Simulation summary

* aqueous cleavage of the Si-O bond of Si(OH)-O at a bridgehead of the cage Si(OSiH2O)3SiH (a cluster model of SiO2) by water (helped by H3PO4), explicit solvation by 3 further H2O, 1 mol dm⁻³ etchant, by an associative mechanism: LC-ωPBE-D3(BJ)/SMD//B3LYP-D4 (remark: this method missed its lab check; the change with temperature is unreliable) per-bond log10 TST rate (rate in s⁻¹) for 1 M etchant at T = 80 °C -1.5, per-bond log10 TST rate (rate in s⁻¹) for 1 M etchant at T = 160 °C -1.1
* the aqueous cleavage of the Si-O bond of Si(OH)3-OH by OH⁻ with N(CH3)4⁺, 3 further explicit waters, etchant at 1 mol/L, its parts already together, associative path: PBE0-D3(BJ)/SMD//B3LYP-D4 (remark: this method missed its lab check; the change with temperature is unreliable) log10(k_Eyring/s⁻¹) per bond at 80 °C with 1 mol/L pre-associated etchant 4.6
* Si–Si bond of the Si cluster SiHF2–SiH3 oxidized by aqueous CH3C(O)OOH in the presence of HF, nonconcerted oxidation, 3 additional explicit H₂O, 1 M preformed etchant complex: r2SCAN-D4/SMD//B3LYP-D4 (remark: this method missed its lab check; the change with temperature is unreliable) log10(k_Eyring/s⁻¹) per bond at 80 °C with 1 mol/L pre-associated etchant 7.8
* the aqueous cleavage of the Si-O bond of Si(OH)3-OTi(OH)3 (a cluster model of a silicate of Ti) by water (helped by H3PO4), 3 further explicit waters, etchant at 1 mol/L, associative path: ωB97M-V/C-PCM//B3LYP-D4 (remark: this method missed its lab check; the change with temperature is unreliable; the metal has fewer neighbors than in many solids, so may react far more easily than its film; the metal may hold too few waters; forms with a further bridge, which can be much lower, were left out) per-bond log10 TST rate (rate in s⁻¹) for 1 M etchant at T = 80 °C 1.4, per-bond log10 TST rate (rate in s⁻¹) for 1 M etchant at T = 160 °C 3.4
* aqueous cleavage of the Si-O bond of Si(C(CH3)3)(CH3)2-OSiH3 (a cluster model of a silylated oxide or low-k film) by acid hydrolysis with H3O⁺, with 3 extra water molecules treated explicitly, 1 mol L⁻¹ etchant, direct pathway involving no adduct: PBE0-D3(BJ)/SMD//B3LYP-D4 (remark: this method missed its lab check; the change with temperature is unreliable; probably too high, as the hydronium must stay beside the bond) per-bond log10 TST rate (rate in s⁻¹) for 1 M etchant at T = 80 °C -5.9, per-bond log10 TST rate (rate in s⁻¹) for 1 M etchant at T = 160 °C -4.1
* the aqueous cleavage of the W-O bond of WO2(OH)-OWO2OH (a cluster model of WO3) by water, 3 further explicit waters, in pure water, hydrolysis: ωB97M-V/C-PCM//B3LYP-D4 (remark: this method missed its lab check; the change with temperature is unreliable; the metal has fewer neighbors than in many solids, so may react far more easily than its film; the metal may hold too few waters; ωB97M-V's barriers on metals are below measured ones; forms with a further bridge, which can be much lower, were left out) lg(k/s⁻¹) per bond from Eyring theory in pure H2O at 80 °C 7.4, lg(k/s⁻¹) per bond from Eyring theory in pure H2O at 160 °C 8.2
* OH⁻ attack, with N(CH3)4⁺, on the Si-Si bond of SiH-Si in water, at a corner site of a ten-atom Si cluster capped with H that models a Si(111) surface, 3 additional explicit water molecules, 1 M preassociated etchant, associative pathway: ωB97M-V/C-PCM//B3LYP-D4 (remark: this method missed its lab check; the change with temperature is unreliable) log10(k_Eyring/s⁻¹) per bond at 80 °C with 1 mol/L pre-associated etchant 4.6
* Si-Si scission of SiH2(NH2)-SiH3 by HF, aqueous phase, Si-rich SiN_x cluster model, explicit solvation by 3 further H2O, 1 mol dm⁻³ etchant, by an associative mechanism: LC-ωPBE-D3(BJ)/SMD//B3LYP-D4 (remark: this method missed its lab check; the change with temperature is unreliable; probably overstates the barrier, as another protonated group would leave first) per-bond log10 TST rate (rate in s⁻¹) for 1 M etchant at T = 80 °C -2.1
* OH⁻-mediated Si–N bond breaking in the Si(OH)3-NHSiH3 cluster model of silicon nitride in water, +1 explicit H2O, [etchant] = 1 M, associative route: DLPNO-CCSD(T)/CBS//B3LYP-D4 plus ωB97M-V/SMD solvation (remark: this method missed its lab check; the change with temperature is unreliable; with so few waters the barrier may be far off; ωB97M-V's Si-N barriers are far below those from measured etch rates) per-bond log10 TST rate (rate in s⁻¹) for 1 M etchant at T = 80 °C 4.5
* breaking of the Si-N bond of SiF2-NH in the cyclic cluster SiF2NH(SiH2NH) (Si3N4 model) by the F⁻ anion in aqueous medium, explicit solvation by 3 further H2O, 1 mol dm⁻³ etchant, by an associative mechanism: LC-ωPBE-D3(BJ)/SMD//B3LYP-D4 (remark: this method missed its lab check; the change with temperature is unreliable; ωB97M-V's Si-N barriers are far below those from measured etch rates) per-bond log10 TST rate (rate in s⁻¹) for 1 M etchant at T = 80 °C 6.0
* OH⁻-mediated Si–O bond scission in aqueous SiF3-OAl(OH)2(H2O) (a molecular model of aluminum silicate), explicit solvation by 3 further H2O, 1 mol dm⁻³ etchant, by an associative mechanism: r2SCAN-D4/SMD//B3LYP-D4 (remark: this method missed its lab check; the change with temperature is unreliable; rough, as its top isn't a saddle; the metal has fewer neighbors than in many solids, so may react far more easily than its film; the metal may hold too few waters; forms with a further bridge, which can be much lower, were left out) per-bond log10 TST rate (rate in s⁻¹) for 1 M etchant at T = 80 °C 8.2
* aqueous etch step in which H3PO4 plus H3O⁺ breaks the Si-O bond of Si(OH)3-OH, 3 additional explicit water molecules, 1 M preassociated etchant, associative pathway: r2SCAN-D4/SMD//B3LYP-D4 (remark: this method missed its lab check; the change with temperature is unreliable) log10(k_Eyring/s⁻¹) per bond at 80 °C with 1 mol/L pre-associated etchant 3.1, log10(k_Eyring/s⁻¹) per bond at 160 °C with 1 mol/L pre-associated etchant 2.9
* OH⁻ attack, with N(CH3)4⁺, on the Si-Si bond of SiHF-Si in water, at an edge site of a ten-atom Si cluster capped with H that models a Si(100) surface, 3 additional explicit water molecules, 1 M preassociated etchant, associative pathway: LC-ωPBE-D3(BJ)/SMD//B3LYP-D4 (remark: this method missed its lab check; the change with temperature is unreliable; rough, as its top isn't a saddle) log10(k_Eyring/s⁻¹) per bond at 80 °C with 1 mol/L pre-associated etchant 7.6
* solution-phase (water) oxidation of the Si-C bond of Si(OH)2F-CH3, a low-k organosilicate cluster model, by ethaneperoxoic acid, reactants plus 3 explicit H2O, etchant conc. 1 M, multistep oxidative route: LC-ωPBE-D3(BJ)/SMD//B3LYP-D4 (remark: this method missed its lab check; the change with temperature is unreliable; B3LYP-D4 and ωB97M-V disagree, so the saddle may be misplaced) per-bond log10 TST rate (rate in s⁻¹) for 1 M etchant at T = 80 °C -14.8
* OH⁻-mediated Ti–O bond cleavage in the TiF3-OSi(OH)3 cluster model of titanium silicate in aqueous solution, 3 additional explicit water molecules, 1 M etchant, hydrolysis: r2SCAN-D4/SMD//B3LYP-D4 (remark: this method missed its lab check; the change with temperature is unreliable; the metal has fewer neighbors than in many solids, so may react far more easily than its film; the metal may hold too few waters; ωB97M-V's barriers on metals are below measured ones; forms with a further bridge, which can be much lower, were left out) per-bond log10 TST rate (rate in s⁻¹) for 1 M etchant at T = 80 °C 8.3
* reaction of HF(aq) with the low-k SiOCH model cluster Si(OH)3-CH3 that cleaves the Si–C bond, explicit solvation by 4 further H2O, 1 mol dm⁻³ etchant, by an associative mechanism: ωB97M-V/C-PCM//B3LYP-D4 (remark: this method missed its lab check; the change with temperature is unreliable) per-bond log10 TST rate (rate in s⁻¹) for 1 M etchant at T = 80 °C -14.2
* rupture of the Ti–O linkage of TiF3–OSi(OH)3 (a molecular model of titanium silicate) on reaction with HCl in water, via initial addition of the incoming ligand to the metal, 1 M etchant as a preformed complex, 3 added explicit waters: PBE0-D3(BJ)/SMD//B3LYP-D4 (remark: this method missed its lab check; the change with temperature is unreliable; rough, as its top isn't a saddle; the metal has fewer neighbors than in many solids, so may react far more easily than its film; the metal may hold too few waters; ωB97M-V's barriers on metals are below measured ones; forms with a further bridge, which can be much lower, were left out) log10(k_Eyring/s⁻¹) per bond at 80 °C with 1 mol/L pre-associated etchant 7.3
* SiON wet-etch step in which H2F3⁻ cleaves the Si-O bond of the model cluster Si(NH2)(OH)2-OSiH3 in water, explicit solvation by 3 further H2O, 1 mol dm⁻³ etchant, by an associative mechanism: r2SCAN-D4/SMD//B3LYP-D4 (remark: this method missed its lab check; the change with temperature is unreliable; probably overstates the barrier, as another protonated group would leave first) per-bond log10 TST rate (rate in s⁻¹) for 1 M etchant at T = 80 °C 6.7
* wet-etch step in which aqueous HF2⁻ breaks the Ta-O bond of the Ta2O5 cluster model TaO(OH)2-OTaO(OH)2, no added explicit waters, c(etchant) = 1 mol dm⁻³, path starting with coordination of the new group to the metal: LC-ωPBE-D3(BJ)/SMD//B3LYP-D4 (remark: this method missed its lab check; the change with temperature is unreliable; rough, as its top isn't a saddle; the metal has fewer neighbors than in many solids, so may react far more easily than its film; the metal may hold too few waters; with so few waters the barrier may be far off; ωB97M-V's barriers on metals are below measured ones; forms with a further bridge, which can be much lower, were left out) per-bond log10 TST rate (rate in s⁻¹) for 1 M etchant at T = 80 °C 5.5
* aqueous oxidation of the Ge-H bond of Ge(SiH3)3-H (a SiGe cluster model) by H2O2 with NH3, extra explicit H2O: 3, etchant: 1 M and preassociated, oxidation: single-step: ωB97M-V/C-PCM//B3LYP-D4 (remark: this method missed its lab check; the change with temperature is unreliable; B3LYP-D4 and ωB97M-V disagree, so the saddle may be misplaced; probably too high, as this functional overestimates saddles with a long O-O bond; ωB97M-V's barriers for Ge and SiGe are far above those from measured etch rates) log10(k_Eyring/s⁻¹) per bond at 80 °C with 1 mol/L pre-associated etchant -13.3
* the aqueous cleavage of the Sn-N bond of Sn(OH)3-NHSn(OH)3 (a cluster model of the oxidised surface of a nitride of Sn) by HF with H3O⁺, 3 further explicit waters, etchant at 1 mol/L, its parts already together, a path on which the metal first binds the new group: ωB97M-V/C-PCM//B3LYP-D4 (remark: this method missed its lab check; the metal has fewer neighbors than in many solids, so may react far more easily than its film; the metal may hold too few waters; ωB97M-V's barriers on metals are below measured ones; forms with a further bridge, which can be much lower, were left out) log10(k_Eyring/s⁻¹) per bond at 25 °C with 1 mol/L pre-associated etchant -1.6
* the aqueous cleavage of the Si-N bond of Si(OH)3-NHSiH3 (a cluster model of silicon nitride) by H3PO4, no further explicit waters, etchant at 1 mol/L, associative path: ωB97M-V/C-PCM//B3LYP-D4 (remark: this method missed its lab check; the change with temperature is unreliable; ωB97M-V's Si-N barriers are far below those from measured etch rates) per-bond log10 TST rate (rate in s⁻¹) for 1 M etchant at T = 80 °C 6.3, per-bond log10 TST rate (rate in s⁻¹) for 1 M etchant at T = 160 °C 5.8
* HF/HCl etching of the Si–O bond of Si(OH)2–O in the cyclic cluster Si(OH)2O(SiH2O)2 modelling strained SiO2, in aqueous solution, 3 additional explicit water molecules, 1 M preassociated etchant, associative pathway: LC-ωPBE-D3(BJ)/SMD//B3LYP-D4 (remark: this method missed its lab check; the change with temperature is unreliable) log10(k_Eyring/s⁻¹) per bond at 80 °C with 1 mol/L pre-associated etchant 2.2
* Si-H bond cleavage in SiH(SiH3)2-H (Si cluster model) by aqueous F⁻, 1 M etchant, no further explicit water, associative path: LC-ωPBE-D3(BJ)/SMD//B3LYP-D4 (remark: this method missed its lab check; the change with temperature is unreliable; rough, as its top isn't a saddle; with so few waters the barrier may be far off) per-bond log10 TST rate (rate in s⁻¹) for 1 M etchant at T = 80 °C -0.1